Calculated properties

ordered NiGe0.25Si0.75 (space group Pm, monoclinic) / PET-OMat-S (machine-learned potential) / formation energy: -0.42 eV per atom
ordered Ge0.5Si0.5O2 (space group P2_1, monoclinic), +1% biaxial strain in the (001) plane / GGA-PBEsol / CBM effective mass: 0.54 m_0
Er2MnC4 (space group Ibam) / GGA-PBE / unit-cell parameter a: 7.535 Å / lattice parameter b: 9.445 Å / cell length c: 5.002 Å
InGaTe3 (space group P6_3/mmc, hexagonal) / r2SCAN meta-GGA / formation energy: -0.18 eV per atom